First-principles data

a-SiC:H with 42 at.% H (modeled as Si40C44H60), reaction Si-C + CH3OH → Si-OCH3 + H-C of one molecule with one Si-C bond, one typical bond, r(Si–C) = 1.86 Å, CN(attacked Si) = 1 H + 3 C, CN(leaving C) = 4 Si, θ at C = 95°, 104°, 109° relative to the bond | transition-state theory on r²SCAN+rVV10 (remark: not checked against measurements; the glass is a bond-switching model; may be several orders of magnitude too high; no tunnelling or back reaction) | log10 of the rate constant in s⁻¹ (once the molecule is beside the bond, 25 °C) -24.9 | log10 of the rate per bond in s⁻¹ (in equilibrium with the gas at 1 bar, 25 °C) -43.2
a-In–Ga–Zn–O with cation ratio In:Ga:Zn = 2:1:3, Zn atom (bonded to 4 O at 1.94 to 2.02 Å), melt-quench model no. 3, without defects | DFT (r2SCAN) (remark: such values missed their lab check; a learned potential made the glass) | quadrupole coupling C_Q of ⁶⁷Zn 21.0 MHz | field-gradient asymmetry η 0.54
F-terminated amorphous Al2O3 (7.2 F nm⁻²), F atom (in CF; bonded to C) of reacted CF2 (split into CF (on Al and O) and F (on Al)), at a coverage of 0.90/nm² | r²SCAN ΔSCF on r²SCAN+rVV10 geometries (remark: its lab check passed, but had no case like this; one small patch, and a learned potential made the glass; the surface is metastable, as it has a lower form; other products may be lower) | core-level F 1s binding energy (from the vacuum level of the adsorbate-free surface, calibrated to one measured line) 693.90 eV
Mo(CH2CHCHCH2)3 on the (110) surface of molybdenum precovered with 1.7 CH2CHCHCH2 species per nm², A = 1.75 nm² | rev-vdW-DF2 (remark: this method missed its lab check on clean surfaces; an adsorbed state may be short-lived) | change in adsorption energy from the clean surface (positive if weaker) 2.83 eV
reaction Al(N(CH3)2)2(CH3O)* → Al(N(CH3)2)(CH3O)* + N(CH3)2* on Al-terminated D023-ZrAl3(110) | r²SCAN+rVV10//rev-vdW-DF2 (remark: this method puts whole depositions too far uphill) | reaction energy (each species adsorbed separately) 0.06 eV
H-Ge(111) surface with each top Ge atom singly terminated, etch step (*Ge)SiCl3 + HF(g) → *GeH + SiCl3F(g) (HF breaking the last Si-Ge back bond), in-plane cell area of 1.25 nm² | HSE06-D3(BJ)//r²SCAN+rVV10 with a ωB97M-V cluster correction (remark: not checked against measurements) | adsorption energy before reaction (negative if bound) -0.18 eV | reaction energy (from the separated reactants to the separated products) -0.72 eV | reaction energy (from the separated reactants to the adsorbed products, before desorption) -1.02 eV | desorption energy of the gaseous product 0.31 eV
a-In–Ga–Zn–O with cation ratio In:Ga:Zn = 2:1:2, O atom (bonded to 1 In, 1 Ga and 1 Zn; 3.41 Å from the defect) at an O vacancy with one H 2.2 Å away (charge -1; as H on metal; the missing O was bonded to 1 In and 3 Zn; the metals nearest to the vacant site are Zn at 1.5 Å, In at 1.9 Å, Zn at 2.4 Å, Zn at 2.5 Å and Zn at 3.7 Å) | DFT (r2SCAN) (remark: not checked against measurements; a learned potential made the glass; metals trap two of the electrons, and in HSE06 such forms are almost never as stable as charge +1; without the cell's charged background, about 0.2 eV higher per unit of positive charge; with the core hole its sign may differ) | initial-state O 1s binding-energy shift (relative to its element's mean in the defect-free film) 0.02 eV | initial-state O 1s binding-energy shift (relative to the same atom without the defect) 0.12 eV
a-In–Ga–Zn–O with cation ratio In:Ga:Zn = 1:4:1, metal atom (of those within 4 Å) whose 1s level changes most at an O vacancy (charge +2) | HSE06 on r²SCAN geometries (remark: such values missed their lab check, which had only other elements; a learned potential made the glass; some sites include a lasting rearrangement of the glass) | size of the quadrupole coupling C_Q of ¹¹⁵In (mean over 5 sites where that is In) 301 MHz | size of the quadrupole coupling C_Q of ¹¹⁵In (lowest of 5 sites where that is In) 180 MHz | size of the quadrupole coupling C_Q of ¹¹⁵In (highest of 5 sites where that is In) 369 MHz | scatter (1σ) of the size of the quadrupole coupling C_Q of ¹¹⁵In (over 5 sites where that is In) 74 MHz
bixbyite In2O3 (space group Ia-3), Ti on In's site next to a vacancy of In, on the In site with 6 O neighbours at a mean 2.18 Å and the In site with 6 O neighbours at a mean 2.19 Å, net spin 1 μB at charge +1 and 0 μB at charge 0 | DD-r²SCAN (remark: one charge is never the lowest (negative U); such values missed their lab check) | vertical photoionization energy (electron release from charge 0) 2.70 eV
clean Ir(111) surface, band of the bend of CH bonded to two C and Ir (mixed with the C-C stretch of CH bonded to two C and Ir; the highest in wavenumber of 5 such; 2 modes per cell) at the reacting site before the step C5H5* + H* → CpH (earlier: CpH dissociates at a bond to H), simulation cell of 1.0 nm² | r²SCAN+rVV10 (remark: not checked against measurements) | infrared intensity (per cell, field normal to the surface) 0.0 km/mol
clean Ru(0001) surface, surface Ru atom (bonded to 9 Ru, and to O of the adsorbate; level with the adsorbate-free surface's top heavy atom) beside intact adsorbed BuPO3H2, at a coverage of 0.63/nm² | r²SCAN on r²SCAN+rVV10 geometries | Bader charge of Ru (ground state) 0.16 e | Bader charge of Ru (with the core hole, counting its charge) -0.13 e
[Ba(HO2)(OH)(H2O)6] dissolved in water, distorted square antiprismatic, singlet, ligand bound by 1 OH, protonated at coordinated O; ligand, in any protonation state: peroxide | B3LYP-D4/C-PCM with no outer waters | highest harmonic wavenumber 3843 cm-1
4H-silicon carbide (space group P6_3mc, hexagonal), Be_{Si}–O_{i} center, 4H polytype, charge -1, Cs symmetry, local vibrational mode: the 2nd highest of 4, mostly of atoms other than the defect's O and Be | HSE06 at r²SCAN's lattice | harmonic wavenumber 1025 cm-1
a-InGaZnO4 at a low density of 4.75 g/cm³, O atom (bonded to 2 In and 2 Zn; 3.08 Å from the defect) at an O vacancy holding one H (charge -1; as H on metal; the missing O was bonded to 2 In, 1 Ga and 1 Zn; nearest metals In at 1.7 Å, Ga at 2.0 Å, In at 2.4 Å, Zn at 2.7 Å and Zn at 3.4 Å) | DFT (r2SCAN) (remark: such values missed their lab check; a learned potential made the glass; it may ionize in a larger cell; metals trap two of the electrons, and in HSE06 such forms are almost never as stable as charge +1) | quadrupole coupling C_Q of ¹⁷O 1.90 MHz | field-gradient asymmetry η 0.79
clean Pt(111) surface, C atom (bonded to 3 H and N; one of 4 alike) of intact adsorbed SiMe2(NMe2)2, at a coverage of 0.94/nm² | PBEsol ΔSCF on r²SCAN+rVV10 geometries (remark: its lab check passed, but had no case like this) | core-level C 1s binding energy (from the Fermi level, calibrated to one measured line) 285.29 eV
dried a-SiO2 with strained, exposed Si atoms and 1.4 free OH groups per nm², N atom (bonded to 2 C and Zr, and to Si of the surface; one of 2 alike) of intact adsorbed Zr(NMe2)4, at a coverage of 0.69/nm² | r²SCAN ΔSCF on r²SCAN+rVV10 geometries (remark: not checked against measurements; one small patch, and a learned potential made the glass; the surface is metastable, as it has a lower form) | core-level N 1s binding-energy shift (relative to N bonded to 2 C and Zr in gaseous Zr(NMe2)4) 2.15 eV | initial-state part of the N 1s shift (relative to N bonded to 2 C and Zr in gaseous Zr(NMe2)4) 2.68 eV | final-state (screening) part of the N 1s shift (relative to N bonded to 2 C and Zr in gaseous Zr(NMe2)4) -0.53 eV